DFT results

ordered Cr$_{2}$Mn$_{3}$Al$_{0.5}$In$_{0.5}$ (P4/mmm) (1 + 1 superlattice) was studied in HSE06, where its calculated VBM–CBM gap equals 0.00 eV.
Within HSE06, RuB2 (Pmmn) (remark: doubtful: it includes the strain energy of another functional's geometry) is found to have a formation enthalpy of -0.39 eV/atom.
ordered Zr$_{0.5}$Ti$_{0.5}$Te (P$\bar{6}$m2) (3 + 3 superlattice) was studied in r2SCAN, where its optical reflectivity at a wavelength of 589 nm equals 44.61 %, its real refractive index (589 nm) equals 3.465, its Im(ñ) at 589 nm equals 2.256, its real refractive index (193 nm) equals 1.855 and its Im(ñ) at 193 nm equals 2.143.
ordered Ba$_{0.25}$Sr$_{0.5}$Ca$_{0.25}$Ir (Pm) (2 + 2 superlattice) was studied in r2SCAN, where its formation enthalpy equals -0.34 eV/atom.